Computed values

Na2Au2TeSe [Amm2]; DFT (PBE); ΔEf: -0.54 eV atom⁻¹
ZrMnP [Pnma]; DFT (PBE); ΔEf: -1.06 eV atom⁻¹
ScAlN2 [P3m1]; r2SCAN meta-GGA (remark: doubtful: it includes the strain energy of another functional's geometry); ΔEf: -1.70 eV atom⁻¹
Y2InN3 [I4/mmm]; PET-OMAD-S (machine-learned potential); ΔEf: -1.19 eV atom⁻¹
YW6P4Cl4 [P-1]; DFT (PBE); ΔEf: -0.31 eV atom⁻¹
Sn3S5Se [P3m1]; PBE+D3(BJ); ΔEf: -0.50 eV atom⁻¹
CdRuPBi [R3m]; DFT (PBE); ΔEf: 0.04 eV atom⁻¹
PbSnBr2I2 [Pm]; r2SCAN meta-GGA (remark: doubtful: it includes the strain energy of another functional's geometry); ΔEf: -0.93 eV atom⁻¹